First-principles data

Compound, Symmetry, Case, Theory, Vacuum work function [eV]
InGaSSe, P2/m, "(100) surface, 9.4 Å film", r2SCAN, 4.8
La3In2 (0 1 0) surface, "Immm, No. 71", 3.7 Å thick layer, r2SCAN, 3.9
Ru2GeSi (0 0 1) surface, "P21, No. 4", 9.5 Å thick layer, r2SCAN, 4.6
β-PtO2 (1 1 0) surface, "Pnnm, No. 58", 15.9 Å thick layer, PBEsol, 6.8
MoPt5 (10-10) surface, "P-62m, No. 189", 12.4 Å thick layer, HSE06, 5.3
Rb2AgNbSe4 (1 0 0) surface, "Fddd, No. 70", 4.5 Å thick layer, r2SCAN, 3.6
MgNiSn2 (1 0 0) surface, "Cmmm, No. 65", 4.6 Å thick layer, r2SCAN, 4.2
ZrNbRuC (11-20) surface, "P-6m2, No. 187", 4.7 Å thick layer, HSE06, 3.4
NaCl-type NpTe (1 1 0) surface, -, 10.8 Å thick layer, HSE06, 3.0
Hf3Zr2N4 (1 1 0) surface, "C2/m, No. 12", 6.0 Å thick layer, PBEsol, 3.5
Co2AgCu (11-20) surface, "R-3m, No. 166", 5.2 Å thick layer, HSE06, 4.0
Ti2SnN (11-20) surface, "P63/mmc, No. 194", 7.8 Å thick layer, HSE06, 3.6
Ag7Cu (1 1 0) surface, "P4/mmm, No. 123", 6.1 Å thick layer, HSE06, 4.1
HfNb2Si2 (1 0 0) surface, "P4/mbm, No. 127", 13.6 Å thick layer, vdW-DF-C09, 3.9
ZrRh3Ge2 (10-10) surface, "P63/mmc, No. 194", 3.7 Å thick layer, HSE06, 4.6
MgLa2P2 (1 0 0) surface, "P4/mbm, No. 127", 11.5 Å thick layer, HSE12s, 3.1